Calculated properties

CoTaGe in #129, -0.75% uniaxial strain along [001] | GGA-PBEsol (remark: without LO-TO splitting) | highest phonon wavenumber at q = 0 (without LO–TO splitting) 322 cm-1